* a free-standing (011) film of 5 cation layers cut from polar orthorhombic (Pmn21) HfO2, indexed on a 3.4 × 5.1 × 3.8 Å cell, with 2 H2O taken up on each face per 43 Å² cell, faces named by its polarization as cut: r2SCAN+rVV10 (remark: not checked against measurements; the film left that phase as it relaxed, and what it became depends on the search) excess stress per surface in the direction of the 6.81 Å cell edge (positive values tensile) 4.73 N/m, half the slab's total excess 2D stress perpendicular to the 6.81 Å lattice vector (tensile positive) -2.27 N/m, magnitude of the excess stress σ<sub>xy</sub> per face (x along the 6.81 Å cell edge) 1.30 N/m